We ran r²SCAN on HSE06 geometries on Ge on Al's site next to O on N's site in wurtzite AlN (P63mc) (charge -1, spin 1/2, about C1 symmetry, nucleus: Al with 4 N at 1.87 to 1.90 Å, 5.04 Å from the atom with the most spin) (remark: this charge is never the stable one) and found that its quadrupole coupling eQVzz/h of ²⁷Al is 2.62 MHz and its net spin on the atom (in its Voronoi cell) is 0.006 electrons.

When Na on Al's site in α-Al2O3 (R-3c) (charge 0, spin 1, about C1 symmetry, nucleus: Al with 6 O at 1.78 to 2.03 Å, 1.96 Å from the atom with the most spin, mean of 2 alike) is calculated with PBEsol on HSE06 geometries, the quadrupole coupling eQVzz/h of ²⁷Al is 4.43 MHz and the net spin on the atom (in its Voronoi cell) is -0.005 electrons.